DFT results

r2SCAN on r2SCAN+rVV10 geometries predicts that the reaction Zn-O + NH3 → Zn-NH2 + H-O of one molecule with one Zn-O bond in non-crystalline ZnSnO3 (at one 1.92 Å bond between the attacked Zn (bonded to 4 O) and the leaving O (bonded to 2 Zn and 1 Sn, at 123° and 125° to the bond), selected for its low transition state) (remark: barely checked against measurements; a learned potential made the glass; other bonds change too; probably about 0.2 eV too low, to judge by coupled cluster on molecules; the search is unsure in glasses with a metal; the attacked bond doesn't fully break) has a saddle-point energy (isolated molecule + pristine glass taken as zero) of 1.22 eV. HSE06-D3(BJ)//r2SCAN+rVV10 gives the etch step (*NH)(*O)SiF2 + HF(g) + HF(g) → (*NH)SiF3 + *OH + HF(g) (HF breaking the Si-O back bond, with a second HF as the proton's relay; once the site has reacted with 1 HF) on a-Si2N2O (1.7 NH2 nm⁻², 3.4 OH nm⁻², 3.4 NH nm⁻²) (at the Si that loses its 1.62 Å bond, starting from F at 1.58 and 1.60 Å, O at 1.62 Å and N at 1.68 Å, 1.18 nm² surface cell) (remark: r2SCAN+rVV10 missed its lab check on barriers; a higher saddle may lie on the way; its edge-sharing tetrahedra may be unusually reactive; one patch of a glass that a learned potential made; one site of one small amorphous model; the saddle covers only a later part of the step; the surface is metastable, as it has a lower form) a transition-state energy relative to the separated reactants of 0.36 eV. r2SCAN+rVV10 gives the reaction Al-O + HBr → Al-Br + H-O of one molecule with one Al-O bond in amorphous Al2SiO5 (lowest found in a search over such bonds) (remark: barely checked against measurements; a learned potential made the glass; probably about 0.2 eV too low, to judge by coupled cluster on molecules; the search is unsure in glasses with a metal; the molecule may have easier ways to react) a saddle-point energy (isolated molecule + pristine glass taken as zero) of -0.21 eV. r2SCAN+rVV10 gives the reaction Ge-O + CH3OH → Ge-OCH3 + H-O of one molecule with one Ge-O bond in non-crystalline GeO2 (attack at the Ge of one GeO4 unit, 1.76 Å bond taken as typical, leaving O shared by 2 Ge with a bridging angle of 126°) (remark: barely checked against measurements; a learned potential made the glass; probably about 0.2 eV too low, to judge by coupled cluster on molecules; the attacked bond doesn't fully break) a saddle-point energy (isolated molecule + pristine glass taken as zero) of 0.78 eV and an activation energy Ea from the lowest-energy pre-reaction state at the bond of 1.52 eV. r2SCAN on r2SCAN+rVV10 geometries gives the reaction Ge-Se + NH3 → Ge-NH2 + H-Se of one molecule with one Ge-Se bond in non-crystalline GeSe2 (attack at the Ge of one GeSe4 unit, 2.35 Å bond taken as typical, leaving Se shared by 2 Ge with a bridging angle of 107°) (remark: barely checked against measurements; a learned potential made the glass; probably about 0.2 eV too low, to judge by coupled cluster on molecules; the highest of 2 saddles) a saddle-point energy (isolated molecule + pristine glass taken as zero) of 1.42 eV and an activation energy Ea from the lowest-energy pre-reaction state at the bond of 1.33 eV. r2SCAN+rVV10 gives the reaction Si-CH3 + H2S → Si-SH + CH4 of one molecule with one Si-CH3 bond in porous carbon-doped oxide (SiCOH) with a methyl-to-silicon ratio of 2:3 (Si27C18O45H54 supercell) (at one 1.84 Å bond picked as typical, with the attacked Si bonded to O at 1.62, O at 1.62, O at 1.64 and C at 1.84 Å, and the leaving C to H at 1.09, H at 1.09, H at 1.10 and Si at 1.84 Å at angles of 111°, 111° and 111° to the bond) (remark: barely checked against measurements; the glass is a bond-switching model; probably about 0.2 eV too low, to judge by coupled cluster on molecules) a saddle-point energy (isolated molecule + pristine glass taken as zero) of 2.21 eV and an activation energy Ea from the lowest-energy pre-reaction state at the bond of 2.54 eV. PBE0-D3(BJ) on r2SCAN+rVV10 geometries predicts that the reaction Ge-Se + HF → Ge-F + H-Se of one molecule with one Ge-Se bond in non-crystalline GeSe (single site selected for low ETS, d(Ge–Se) = 2.37 Å, θ(Ge–Se–Ge) = 113°, attacked Ge bonded to 2 Se + 2 Ge, leaving Se to 2 Ge) (remark: barely checked against measurements; a learned potential made the glass; other bonds change too; probably about 0.2 eV too low, to judge by coupled cluster on molecules; the highest of 2 saddles; the attacked bond doesn't fully break) has a saddle-point energy (isolated molecule + pristine glass taken as zero) of 0.42 eV and an activation energy Ea from the lowest-energy pre-reaction state at the bond of 0.69 eV. rev-vdW-DF2 on r2SCAN+rVV10 geometries predicts that the reaction Si-CH3 + H2S → Si-SH + CH4 of one molecule with one Si-CH3 bond in organosilicate glass (SiCOH) with CH3/Si = 1/3 (Si30C10O55H30 model) (scission of one 1.84 Å bond chosen for its low-lying transition state, with 3 O and 1 C around the attacked silicon and 3 H and 1 Si around the leaving carbon, whose other bonds lie 111°, 111° and 111° from it) (remark: barely checked against measurements; the glass is a bond-switching model; probably about 0.2 eV too low, to judge by coupled cluster on molecules) has a saddle-point energy (isolated molecule + pristine glass taken as zero) of 2.00 eV and an activation energy Ea from the lowest-energy pre-reaction state at the bond of 2.36 eV. r2SCAN on r2SCAN+rVV10 geometries predicts that the reaction Nb-O + CH3OH → Nb-OCH3 + H-O of one molecule with one Nb-O bond in amorphous Nb2O5 (at one 3.39 Å bond picked for a low transition state, with the attacked Nb bonded to 5 O, and the leaving O to 2 Nb at angles of 113° and 134° to the bond) (remark: barely checked against measurements; a learned potential made the glass; other bonds change too; probably about 0.2 eV too low, to judge by coupled cluster on molecules; the search is unsure in glasses with a metal; the attacked bond doesn't fully break; counted from a lower form of the glass) has a saddle-point energy (isolated molecule + pristine glass taken as zero) of 0.00 eV. r2SCAN on r2SCAN+rVV10 geometries gives the reaction Si-O + H2S → Si-SH + H-O of one molecule with one Si-O bond in F-doped silicon oxide (SiOF) with 7 at.% F (amorphous Si36F8O68 model) (typical-bond average, N = 3) (remark: barely checked against measurements; the glass is a bond-switching model; probably about 0.2 eV too low, to judge by coupled cluster on molecules; at some sites the attacked bond doesn't fully break) a saddle-point energy (isolated molecule + pristine glass taken as zero) of 2.44 eV and an activation energy Ea from the lowest-energy pre-reaction state at the bond of 2.34 eV. rev-vdW-DF2 on r2SCAN+rVV10 geometries gives the reaction Si-H + HCl → Si-Cl + H2 of one molecule with one Si-H bond in a-Si:H (10% H, H12Si108 cell) (one selected 1.49 Å bond with a low TS, the attacked Si bonded to H at 1.49 Å and to Si at 2.40, 2.44 and 2.47 Å, the leaving H bonded to 1 Si) (remark: barely checked against measurements; a learned potential made the glass; other bonds change too; some cells of the glass have a lower form; probably about 0.2 eV too low, to judge by coupled cluster on molecules; the highest of 2 saddles; a higher saddle may lie on the way) a saddle-point energy (isolated molecule + pristine glass taken as zero) of 0.44 eV. rev-vdW-DF2//r2SCAN+rVV10 gives the reaction O-AlMeCl* + OH → O-AlCl(OH)* + Me (ligand's substitution by a radical; following O-H* + AlMe2Cl → O-AlMeCl* + CH4; the grafted Al is bonded to one O and one OH of the surface) on hydroxylated α-cristobalite SiO2(101) with 4.9 single silanols per nm² (A = 1.63 nm² per surface cell) (remark: not checked against measurements; a barrierless path may exist; the saddle may be that of another motion) a transition-state energy relative to the separated reactants of -1.51 eV and a reverse barrier from the adsorbed products of 0.55 eV.